Computed values

Q: What does r2SCAN meta-GGA give for MnCoGa (I4mm)?
A: The volume is 13 Å³ per atom.

Q: What does mBEEF give for the (001) face of RhBi2 (P21/c) (6.2 Å thick layer)?
A: The density of states within about 0.2 eV of the Fermi level is 0.406 states/eV per atom.

Task: estimate the DFT (PBEsol) result for the (11-20) face of InScO3 (P63/mmc) (6.9 Å thick layer).
Answer: ionization potential 5.3 eV

Task: estimate the r²SCAN+D3(BJ)-ATM result for bismuth substituting for tin in Al2SnWO8 (Cm) (site fraction 1/4).
Answer: calculated widest gap near the Fermi level 1.130 eV and calculated gap between filled and empty levels 0.508 eV

Q: What does DFT (PBEsol) give for Mg2Zn4GeO8 (I4/mmm)?
A: The mean electron effective mass is 0.25 electron masses.

Task: estimate the r2SCAN meta-GGA result for a neutral scandium vacancy defect in Mg2ScTaO6 (R3) (40-atom host supercell, chemical potentials taken from the elemental phases).
Answer: formation energy 13.8 eV

Task: estimate the DFT (PBEsol) result for Sn substituting for Nb (site 2 of 2) in Ti2WNb2C5 (R3m) (1 in 8) (remark: doubtful: the cells may differ in a second way, such as a distortion that only some of them made, so their differences needn't come from the stated change).
Answer: density of states within about 0.4 eV of the Fermi level 0.311 states/eV per atom

Task: estimate the r²SCAN+D3(BJ) result for a neutral chlorine vacancy defect (site 1 of 2) in LaHCl2 (R3m) (28-atom host supercell).
Answer: mean outward shift of the defect site's first shell of neighbours -0.028 Å and largest shift of a host atom 0.091 Å